V$_{6}$Ti$_{2}$LaSr$_{7}$O$_{24}$ (Amm2) was studied in r2SCAN meta-GGA, where its magnetization M equals 0.2 Bohr magnetons per atom. Within r2SCAN meta-GGA, the (310) face of AlGa$_{3}$Au$_{2}$ (C222$_{1}$) is found to have a workfunction of 4.5 eV. RhSbTeO6 (P-31c) was studied in r2SCAN+rVV10, where its ρ equals 6.90 g/cm^3, its E$_{hull}$ (compound itself excluded from the hull) equals 115 meV/atom and its cohesive energy E$_{c}$ equals 4.30 eV/atom. Within r2SCAN+rVV10, Cu$_{3}$Y$_{2}$As$_{4}$ (Cmcm) is found to have a magnetization M of 0.0 Bohr magnetons per atom. C$_{13}$Sb$_{2}$H$_{2}$Br$_{6}$ (P$\bar{1}$) was studied in r2SCAN+rVV10, where its K$_{0}$ equals 28 GPa. Within r2SCAN meta-GGA, SnIrZr$_{2}$ (P$\bar{1}$) is found to have a ρ of 9.94 g/cm^3, an E$_{hull}$ (compound itself excluded from the hull) of 10 meV/atom, a cohesive energy E$_{c}$ of 6.24 eV/atom and a density of states at the Fermi energy of 0.52 per eV per atom. Within r2SCAN meta-GGA, VCeSe$_{3}$ (Cmcm) is found to have a maximum local magnetic moment of 1.97 Bohr magnetons, a volume magnetization μ$_{0M}$ of 0.31 T, a magnitude of the spin polarisation P at the Fermi energy of 100 % and an energy change from FM to the most stable non-FM ordering of 8.7 meV per magnetic atom. B$_{46}$C$_{13}$ (P1) was studied in HSE06 hybrid DFT, where its calculated electronic band gap equals 3.9 eV. Within r2SCAN meta-GGA, GaMn$_{4}$Ge (P4/nmm) is found to have a maximum local magnetic moment of 3.78 Bohr magnetons, a volume magnetization μ$_{0M}$ of 0.00 T, a magnitude of the spin polarisation P at the Fermi energy of 0.00 % and an energy change from FM to the most stable non-FM ordering of -97 meV per magnetic atom. GaTlSe (C2/m) (NSP calculation) was studied in r2SCAN+rVV10, where its volume per atom equals 28 Å³/atom. Within r2SCAN meta-GGA, Au$_{4}$SrS$_{3}$ (Ibam) is found to have a ρ of 8.59 g/cm^3 and a cohesive energy E$_{c}$ of 3.67 eV/atom. Within r2SCAN+rVV10, SnGeSiS$_{6}$ (P2$_{1}$/c) is found to have a calculated lowest direct bandgap of 1.44 eV.